First-principles data

ScAl2N3 (P3m1), +2% biaxial strain in the (0001) plane | PBE | calculated bandgap energy 2.89 eV
ZrWC2 (R-3m) | PBE | E_form -0.47 eV per atom
ScTaO4 (P-4m2) | MACE-MPA-0 (machine-learned potential) | mean atomic volume 10.8 Å³/atom
AlB2-type ZrB2, -3.6% equibiaxial strain in (0001), other strain components zero | PBE (remark: without LO-TO splitting) | highest phonon wavenumber at q = 0 (without LO–TO splitting) 903 cm⁻¹
GaTe, 2D form, both in-plane lattice constants changed by -2% | SevenNet-0+D3(BJ) (machine-learned potential) | strain energy Es 6.240 meV per atom | avg. in-plane σ2D (tension > 0) -1.424 N/m
InGa2Al2Sb5 (Imm2) | PBEsol (remark: doubtful: the gap is so narrow that the bands may be inverted) | me* 0.03 m0
AsMnO3 (I4mm) | PBE | average DOS within approximately ±0.4 eV of the Fermi level 0.200 states/eV per atom | spin polarization near the Fermi level 72.25 % | highest spin moment of any atom 4.318 μB
ordered Hf0.5Zr0.5C (P4/mmm), uniaxial [001] strain of -1.2% | PBEsol | mean atomic volume 12.4 Å³/atom